[DFT-HSE06] Mo3WO12 (P1) (remark: doubtful): hole conductivity effective mass (directional harmonic mean) = 1.586 m_0
[DFT-HSE06] monoclinic ordered Sc0.5Ga0.5N (P2/m, no. 10), +2.4% biaxial strain in the (100) plane: unit-cell parameter a = 5.230 Å, b-axis lattice constant = 3.165 Å, lattice parameter c = 7.754 Å, ρ = 5.537 g/cm^3, avg. NN distance rNN = 2.125 Å, smallest first-neighbour distance of gallium = 2.097 Å
[mBEEF] rhombohedral Mg2AuCu3 (R-3m, no. 166): ΔHf = -0.33 eV per atom
[SevenNet-0 (machine-learned potential)] monoclinic LiBaBO3 (C2/m, no. 12): lowest zone-centre optic mode frequency (negative when imaginary) = -177.6 cm-1
[DFT-r2SCAN] Sr2InO3Cl (P4/nmm): ρ = 5.079 g/cm^3, avg. NN distance rNN = 2.334 Å, unit-cell parameter a = 4.130 Å, lattice parameter c = 14.31 Å, average Sr-site bond length (first coordination sphere) = 2.540 Å
[DFT-PBEsol] monoclinic RbHS (P2_1/m, no. 11), -1.5% biaxial strain in the (010) plane: lowest zone-centre optic mode frequency (negative when imaginary) = 28.63 cm-1, average high-frequency dielectric constant = 2.943, mean long-wavelength refractive index = 1.716
[PET-OMat-S (machine-learned potential)] InGa5P5Sb (P3m1): Voigt–Reuss–Hill shear modulus = 36.09 GPa, Hill-averaged Young's modulus = 91.18 GPa, c11 = 110.4 GPa, c12 = 41.54 GPa, c13 = 34.11 GPa, c33 = 139.0 GPa
[SCAN+rVV10] tetragonal AlNbO4 (I-4m2, no. 119), started as I-4m2: theoretical Eg^dir = 2.252 eV
[r²SCAN+SOC] orthorhombic NbPd2 (Immm, no. 71), at 4 GPa: theoretical bandgap energy = 0.00 eV
[PET-OMat-S (machine-learned potential)] tetragonal YPd2P2 (P4/mmm, no. 123): mean atomic volume = 16.6 Å³/atom
[DFT-HSE06] rhombohedral Sc2ZnAl3 (R-3m, no. 166): lowest zone-centre optic mode frequency (negative when imaginary) = 121.4 cm-1
[DFT-r2SCAN] tetragonal SrCr2C2 (I4/mmm, no. 139), +0.5% biaxial strain in the (001) plane: unit-cell parameter a = 3.695 Å, lattice parameter c = 10.73 Å, ρ = 4.889 g/cm^3, avg. NN distance rNN = 2.249 Å, smallest first-neighbour distance of strontium = 3.237 Å, longest Sr bond length in the first coordination shell = 3.695 Å